1. (100) W2B3 surface (Imm2), 6.1 Å thick film: DFT-HSE06 electron work function 5.13 eV
2. MgBi2Te4, Pb_Bi in a sheet, 1 in every 8 substituted: SG4 (remark: doubtful) electron work function 5.06 eV
3. (11-20) Ru5Co3 surface (P3m1), 4.0 Å thick film: DFT-HSE06 (remark: doubtful) electron work function 4.20 eV
4. (100) Ti3CN2 surface (P4/nmm), 9.0 Å thick film: DFT-r2SCAN electron work function 3.26 eV
5. (010) RaCoN3 surface (C2/m), 6.7 Å thick film: DFT-PBEsol electron work function 2.57 eV
6. (101) ThFe2Ge2 surface (I4/mmm), 3.8 Å thick film: DFT-HSE06 electron work function 4.53 eV
7. (001) HfCo4Ge6 surface (I-42m), 12.8 Å thick film: DFT-PBEsol electron work function 4.97 eV
8. (10-11) Co2ZnSn4 surface (R-3m), 7.2 Å thick film: DFT-PBEsol electron work function 4.39 eV
9. (110) BaAg2Sb2 surface (P4/nmm), 9.5 Å thick film: DFT-HSE06 electron work function 4.13 eV
10. (100) YAu2Ga2 surface (P4/nmm), 8.5 Å thick film: DFT-r2SCAN (remark: doubtful: the cells may differ in a second way, such as a distortion that only some of them made, so their differences needn't come from the stated change) electron work function 4.05 eV
11. (10-10) Sr2Ni3 surface (P-3m1), 3.5 Å thick film: DFT-HSE06 (remark: doubtful) electron work function 3.08 eV
12. (100) RbMnSe2 surface (I-4m2), 5.9 Å thick film: vdW-DF-cx (remark: doubtful) electron work function 3.48 eV
13. (110) ordered Hf0.2Ti0.8N surface (I4/mmm), 4.3 Å thick film: AM05 electron work function 2.08 eV
14. (110) HfPd2Ag surface (P4/mmm), 12.0 Å thick film: N12 electron work function 4.10 eV
15. (100) Zr2AuGe2 surface (P4/mbm), 3.4 Å thick film: DFT-PBEsol electron work function 4.57 eV
16. SrScIn, (100) film, about 7 Å thick (on the ordered crystal's own axes), with Al for the outermost In: optB88-vdW (remark: doubtful) electron work function 2.63 eV
17. (010) CoPt3Ni2 surface (Cmmm), 11.4 Å thick film: WC electron work function 5.23 eV
18. (010) Ta4CN surface (C2/m), 6.2 Å thick film: HISS electron work function 3.49 eV
19. SnZnSSe, Br_Se in a sheet, 11.1% Br substitution: DFT (LDA) (remark: doubtful) electron work function 4.44 eV
20. (100) CrB-type MnB surface, 4.4 Å thick film: DFT-PBEsol electron work function 4.58 eV
21. V2Co2Zn (P4/mbm), (100) surface, 10.1 Å film: DFT-PBEsol electron work function 4.21 eV
22. (100) ZrIrCu surface (Cmcm), 6.3 Å thick film: DFT-r2SCAN electron work function 4.40 eV
23. ScHfN2 (P4/mmm), (110) surface, 11.2 Å film: r²SCAN+D3(BJ)+SOC electron work function 1.90 eV
24. (100) ordered Hf0.2Ti0.8C surface (I4/m), 10.3 Å thick film: DFT-r2SCAN electron work function 4.15 eV
25. (100) SrFeRhAs2 surface (I-4m2), 7.9 Å thick film: DFT-HSE06 electron work function 3.90 eV
26. (001) OsSi2 surface (Cmce), 10.3 Å thick film: DFT-r2SCAN electron work function 4.97 eV
27. (001) Y2AgSe surface (Cmcm), 6.2 Å thick film: DFT-r2SCAN electron work function 3.00 eV
28. (010) Y3C surface (Immm), 5.0 Å thick film: r²SCAN+SOC electron work function 2.66 eV
29. HfVS2Se2 (Cm), ultrathin sheet, number of layers: 1: PBEsol+SOC (remark: doubtful) electron work function 5.65 eV
30. (110) AuInSn surface (F-43m), 4.7 Å thick film: DFT-HSE06 electron work function 4.28 eV
31. (001) CoPSe surface (P213), 5.5 Å thick film: DFT-r2SCAN electron work function 4.86 eV
32. (010) Ca2Mg3Au2Ga surface (Cm), 10.9 Å thick film: DFT-HSE06 electron work function 3.30 eV